Calculated properties

| Formula | Symmetry | Case | Theory | Remark | Ionization potential [eV] |
|---|---|---|---|---|---|
| tetragonal hafnium carbodiimide (Hf(CN₂)₂) | P4₂/mnm, tetragonal | (101) surface plane | r2SCAN | - | 6.37 |
| monoclinic Ca1 Fe3 O13 P3 | P2₁/m, monoclinic | (100) surface plane | r²SCAN+U | - | 7.45 |
| orthorhombic Be1 Te4 Y2 | Pnma, orthorhombic | (101) surface plane | r²SCAN+rVV10 | - | 5.47 |
| Ba3NF3 | P21/m | (10-1) surface | r2SCAN | - | 2.86 |
| Ca4As2O | Pnma | (011) surface | r²SCAN+rVV10 | - | 3.29 |
| monoclinic Ge1 O6 Zr2 | P2/c, monoclinic | (010) surface plane | r2SCAN | - | 7.75 |
| orthorhombic rhodium vanadate (RhVO₄) | Cmcm, orthorhombic | (112) surface plane | r2SCAN | - | 6.44 |
| hexagonal calcia (CaO) | P6₃/mmc, hexagonal | (101̄0) surface plane | r2SCAN | - | 4.42 |
| tetragonal Ba1 Ca4 Cu2 N4 | P4/ncc, tetragonal | (100) surface plane | r2SCAN | - | 1.84 |
| LaGeSe3 | P21/c | (100) surface | r²SCAN+D4 | - | 5.30 |
| cubic lithium barium fluoride (LiBaF₃) | Pm3̄m, cubic | (110) surface plane | r2SCAN | - | 8.36 |
| delafossite copper(I) aluminate | R3̄m, rhombohedral | (011̄2) surface plane | r2SCAN | - | 4.76 |
| VP2O7 | C2/c | (20-1) surface | r2SCAN | - | 7.46 |
| orthorhombic As1 Cu3 Mo1 Se3 | Pma2, orthorhombic | (120) surface plane | r2SCAN | - | 4.34 |
| triclinic Cd7 Hg8 O16 Pd1 | P1̄, triclinic | (120) surface plane | r2SCAN | - | 4.73 |
| cubic Ru1 Te1 Ti1 | F4̄3m, cubic | (110) surface plane | r²SCAN+rVV10 | - | 4.17 |
| tetragonal Ac1 Al1 Co1 La1 O6 | P4/nmm, tetragonal | (111) surface plane, non-spin-polarized | r2SCAN | - | 4.04 |
| monoclinic O6 Sn1 Ta2 | C2/c, monoclinic | (100) surface plane | r²SCAN+rVV10 | - | 5.40 |
| rhombohedral Al1 Be3 Cu1 O5 | R3m, rhombohedral | (112̄0) surface plane | r2SCAN | - | 4.60 |
| tetragonal As6 In7 Na1 Te2 | P4̄m2, tetragonal | (001) surface plane | r2SCAN | - | 2.78 |
| orthorhombic Cl1 Mg1 Na1 S1 | Pnma, orthorhombic | (101) surface plane | r2SCAN | - | 5.42 |
| trigonal Dy8 Ge6 Na2 O26 | P3̄, trigonal | (0001) surface plane | r2SCAN | 4f levels left out | 5.99 |
| monoclinic Cu2 Si1 Te3 | Cc, monoclinic | (010) surface plane | r2SCAN | - | 4.64 |
| Ba3In(BO3)3 | R-3 | (11-20) surface | r2SCAN | - | 3.48 |
| orthorhombic Ba1 S2 Zn1 | Pnma, orthorhombic | (101) surface plane | r2SCAN | - | 4.69 |
| hexagonal B4 C1 K1 N3 | P6̄m2, hexagonal | (0001) surface plane | r2SCAN | - | 0.98 |
| tetragonal Li1 O4 Pr1 Si1 | I4̄, tetragonal | (100) surface plane | r2SCAN | 4f levels left out | 6.56 |
| K3SeF | Pnma | (100) surface | r2SCAN | - | 2.56 |
| rhombohedral Hf5 Mg3 O13 | R3̄, rhombohedral | (404̄1) surface plane | r2SCAN | - | 6.44 |
| rock-salt CaSe | Fm-3m | (100) surface | r²SCAN+rVV10 | - | 4.99 |
| trigonal Al2 As1 Sc1 Te3 | P3m1, trigonal | (112̄0) surface plane | r²SCAN+rVV10 | - | 5.09 |
| rhombohedral Ca2 O5 Y2 | R3̄m, rhombohedral | (0001) surface plane | r²SCAN+rVV10 | - | 7.12 |